Computed values

crystal	symmetry	case	theory	remark	result
GaAl4P5	I-4	-0.8% biaxial strain in the (001) plane	PET-OMAD-S+D3(BJ) (machine-learned potential)	-	energy relative to the unstrained structure 0.988 meV per atom; mean biaxial stress (tension positive) -0.989 GPa
CdFrCl₃	Pm3̄m, #221	strained +1.5% in shear between [110] and [001]	SG4	-	wavenumber of the lowest-lying optical phonon at the Brillouin zone centre (negative if imaginary) 43.93 1/cm; average ε_∞ 3.641; direction-averaged n(0) 1.908
Hf4CuGaC2	P-6m2	-	HSE12	-	density of states within about 0.2 eV of the Fermi energy 0.362 states/eV per atom
RbSr2O6At	R-3	-	HISS+SOC	without LO-TO splitting	highest-frequency Γ mode without LO–TO splitting 702 1/cm